bare Ta(110) substrate, ordered monolayer of the alcohol C12H26O (R-OH → RO* + ½ H2, R = dodecyl), packing density 4.35 molecules/nm², 1 per supercell | rev-vdW-DF2 (remark: this kind of calculation missed its lab check) | SAM thickness (uncoated surface's top atom to molecules' top atom, H atoms excluded): 13.7 Å